First-principles data

amorphous As36Se64 | r2SCAN with HSE06's shift (remark: a learned potential made the glass) | refractive index (1550 nm) 2.802
a-Te$_{0.56}$Si$_{0.44}$ | r2SCAN with HSE06's shift (remark: a learned potential made the glass) | refractive index (1550 nm) 3.007